First-principles data

With r²SCAN+rVV10, we obtain for monoclinic AcRbSiS4 (P21/m, no. 11) a calculated minimum direct band gap of 3.36 eV and a bandgap calculated with spin–orbit coupling (SOC) of 3.35 eV.

With r2SCAN, we obtain for orthorhombic Co3Fe2Si (Cmmm, no. 65) a maximum ρλ over the transport axes of 17.3 ×10⁻¹⁶ Ω m² and a transport spin polarization Pt of 85 %.

With r2SCAN, we obtain for hexagonal Zn6Au4Sc (P-6m2, no. 187) a total DOS at the Fermi energy calculated with SOC of 0.40 per eV per atom.

Calculations on IrAuSb4 (P21/c) with HSE06 yield a bandgap calculated with spin–orbit coupling (SOC) of 0.00 eV.